Task: estimate the PBEsol result for Zr2SeS2 (C2/m) (wavelength: 555, thickness: 200).
Answer: b* 1, C* (CIE L*C*h) 3, solar absorptivity of a planar surface 55 %, luminous transmittance in daylight (200 nm film) 0.00 %, width of the hyperbolic energy window 0.00 eV and difference in reflectivity between polarization directions at a wavelength of 555 nm 9 points